Simulation summary

Q: What does PBEsol on HSE06 geometries give for substitutional boron on the germanium site (B_Ge) in hexagonal GeO2 (charge +1, spin 1, about C1 symmetry, nucleus: O with 1 B at 1.38 Å and 1 Ge at 1.76 Å, 2.38 Å from the atom with the most spin) (remark: a lower, rearranged state exists)?
A: The isotropic part of the ¹⁷O hyperfine tensor is -5.91 MHz, the axial component of the ¹⁷O hyperfine tensor, (A∥ − A_iso)/2 is 6.12 MHz, the ¹⁷O nuclear quadrupole coupling e²Qq/h is -6.20 MHz and the integrated spin magnetization in the atom's Voronoi volume is 0.159 electrons.

Task: estimate the r2SCAN on HSE06 geometries result for substitutional iron on the hafnium site (Fe_Hf) in monoclinic HfO2 (charge -2, spin 2, about C1 symmetry, nucleus: O with 2 Hf at 1.96 to 2.05 Å and 1 Fe at 2.09 Å, 2.09 Å from the atom with the most spin) (remark: in a test radical the isotropic part was over 25% off the all-electron value).
Answer: isotropic part of the ¹⁷O hyperfine tensor -12.1 MHz and axial component of the ¹⁷O hyperfine tensor, (A∥ − A_iso)/2 -1.99 MHz

Task: estimate the DD-PBE0 on HSE06 geometries result for As on Si's site next to interstitial F in α-quartz SiO2 (P3221) (charge +1, spin 1/2, about C1 symmetry, nucleus: O with 2 Si at 1.65 Å, 1.93 Å from the atom with the most spin).
Answer: isotropic part of the ¹⁷O hyperfine tensor -135 MHz, axial component of the ¹⁷O hyperfine tensor, (A∥ − A_iso)/2 -67.2 MHz, ¹⁷O nuclear quadrupole coupling e²Qq/h 7.30 MHz and integrated spin magnetization in the atom's Voronoi volume 0.388 electrons

Task: estimate the HSE result for a vacancy of O next to a vacancy of Zr in monoclinic ZrO2 (P21/c) (charge -3, spin 1/2, on the O site with 3 Zr at a mean 2.09 Å, about C1 symmetry, nucleus: O with 4 Zr at 2.12 to 2.28 Å, 4.93 Å from the atom with the most spin).
Answer: isotropic part of the ¹⁷O hyperfine tensor -5.86 MHz, axial component of the ¹⁷O hyperfine tensor, (A∥ − A_iso)/2 -1.08 MHz, integrated spin magnetization in the atom's Voronoi volume 0.009 electrons, s contribution to the site's PAW-sphere spin magnetisation 0.001 electrons and PAW-sphere p spin population of the atom 0.003 electrons

Task: estimate the DD-PBE0 on HSE06 geometries result for substitutional fluorine on the oxygen site (F_O) in hafnon (HfSiO4) (charge 0, spin 1/2, about Cs symmetry, nucleus: O with 1 Si at 1.61 Å and 2 Hf at 2.17 Å, 1.61 Å from the atom with the most spin) (remark: this charge is never the stable one).
Answer: isotropic part of the ¹⁷O hyperfine tensor -66.6 MHz, axial component of the ¹⁷O hyperfine tensor, (A∥ − A_iso)/2 -9.34 MHz and integrated spin magnetization in the atom's Voronoi volume 0.059 electrons

Q: What does HSE give for Ge on Al's site next to interstitial H in alpha-Al2O3 (R-3c) (charge -1, spin 1/2, about C3 symmetry, nucleus: O with 3 Al at 1.83 to 1.91 Å and 1 Ge at 1.95 Å, 1.95 Å from the atom with the most spin, mean of 3 alike)?
A: The isotropic part of the ¹⁷O hyperfine tensor is -56.5 MHz, the axial component of the ¹⁷O hyperfine tensor, (A∥ − A_iso)/2 is -11.4 MHz, the ¹⁷O nuclear quadrupole coupling e²Qq/h is 2.55 MHz, the asymmetry parameter of the electric-field-gradient (EFG) tensor is 0.40, the integrated spin magnetization in the atom's Voronoi volume is 0.067 electrons and the s contribution to the site's PAW-sphere spin magnetisation is 0.006 electrons.

Task: estimate the PBEsol on HSE06 geometries result for N on O's site next to a vacancy of Ga in beta-Ga2O3 (C2/m) (charge -1, spin 1/2, on the Ga site with 4 O at a mean 1.84 Å and the O site with 3 Ga at a mean 1.87 Å, about C1 symmetry, nucleus: O with 1 N at 1.34 Å and 1 Ga at 2.05 Å, 1.34 Å from the atom with the most spin) (remark: this charge is never the stable one).
Answer: isotropic part of the ¹⁷O hyperfine tensor -12.4 MHz, axial component of the ¹⁷O hyperfine tensor, (A∥ − A_iso)/2 -43.7 MHz, ¹⁷O nuclear quadrupole coupling e²Qq/h -11.0 MHz and integrated spin magnetization in the atom's Voronoi volume 0.263 electrons

Q: What does r2SCAN on HSE06 geometries give for N on O's site in HfZrO4 (Pc) (polar orthorhombic phase, Hf and Zr in alternate (001) planes, charge +2, spin 1/2, on the O site with 2 Hf and 1 Zr at a mean 2.11 Å, about C1 symmetry, nucleus: O with 2 Zr at 2.05 to 2.16 Å and 1 Hf at 2.10 Å, 2.57 Å from the atom with the most spin) (remark: in a test radical the isotropic part was over 25% off the all-electron value)?
A: The isotropic part of the ¹⁷O hyperfine tensor is -12.0 MHz and the axial component of the ¹⁷O hyperfine tensor, (A∥ − A_iso)/2 is -6.39 MHz.

Task: estimate the HSE result for substitutional ruthenium on the indium site (Ru_In) in bixbyite In2O3 (Ia-3, cubic) (charge +2, spin 3/2, on the In site with 6 O at a mean 2.18 Å, about S6 symmetry, nucleus: O with 1 Ru at 1.96 Å and 3 In at 2.24 to 2.33 Å, 1.96 Å from the atom with the most spin, mean of 6 alike).
Answer: isotropic part of the ¹⁷O hyperfine tensor -2.56 MHz, axial component of the ¹⁷O hyperfine tensor, (A∥ − A_iso)/2 3.49 MHz, ¹⁷O nuclear quadrupole coupling e²Qq/h -3.90 MHz, asymmetry parameter of the electric-field-gradient (EFG) tensor 0.35, integrated spin magnetization in the atom's Voronoi volume 0.097 electrons and s contribution to the site's PAW-sphere spin magnetisation 0.001 electrons

Q: What does PBEsol on HSE06 geometries give for the vacancy-hydrogen pair (V_Mg–H_i) in magnesium oxide (MgO) (charge +1, spin 1, about Cs symmetry, nucleus: O with 6 Mg at 2.08 to 2.14 Å, 2.94 Å from the atom with the most spin, mean of 4 alike) (remark: HSE06, which gave the structure, may spread the hole too far)?
A: The isotropic part of the ¹⁷O hyperfine tensor is -0.56 MHz, the axial component of the ¹⁷O hyperfine tensor, (A∥ − A_iso)/2 is -2.95 MHz, the ¹⁷O nuclear quadrupole coupling e²Qq/h is -0.66 MHz and the integrated spin magnetization in the atom's Voronoi volume is 0.040 electrons.

Q: What does PBEsol on HSE06 geometries give for the zinc-zinc pair (Zn_Ga–Zn_Ga) in monoclinic indium gallium zinc oxide (InGaZnO4) (P2/m, monoclinic) (Ga and Zn ordered in rows, charge +1, spin 3/2, about Cs symmetry, nucleus: O with 1 Ga at 1.92 Å and 2 Zn at 2.04 to 2.07 Å, 3.48 Å from the atom with the most spin, mean of 2 alike) (remark: a mean over unlike nuclei or directions)?
A: The isotropic part of the ¹⁷O hyperfine tensor is -5.45 MHz, the axial component of the ¹⁷O hyperfine tensor, (A∥ − A_iso)/2 is -12.6 MHz, the ¹⁷O nuclear quadrupole coupling e²Qq/h is -1.33 MHz and the integrated spin magnetization in the atom's Voronoi volume is 0.336 electrons.

Q: What does DD-PBE0 on HSE06 geometries give for Cu on Ti's site in anatase TiO2 (I41/amd) (charge +1, spin 2, about Cs symmetry, nucleus: O with 2 Ti at 1.89 to 1.96 Å and 1 Cu at 1.95 Å, 1.95 Å from the atom with the most spin, mean of 2 alike) (remark: a lower, rearranged state exists)?
A: The isotropic part of the ¹⁷O hyperfine tensor is -18.6 MHz, the axial component of the ¹⁷O hyperfine tensor, (A∥ − A_iso)/2 is -5.81 MHz, the ¹⁷O nuclear quadrupole coupling e²Qq/h is -3.97 MHz and the integrated spin magnetization in the atom's Voronoi volume is 0.160 electrons.

Q: What does DD-PBE0 on HSE06 geometries give for O on N's site next to a vacancy of Si in Si2N2O (Cmc21) (charge 0, spin 1/2, about C1 symmetry, nucleus: O with 2 Si at 1.63 Å, part of the defect, 3.92 Å from the atom with the most spin)?
A: The isotropic part of the ¹⁷O hyperfine tensor is -0.11 MHz, the axial component of the ¹⁷O hyperfine tensor, (A∥ − A_iso)/2 is -0.14 MHz, the ¹⁷O nuclear quadrupole coupling e²Qq/h is -4.93 MHz and the integrated spin magnetization in the atom's Voronoi volume is 0.000 electrons.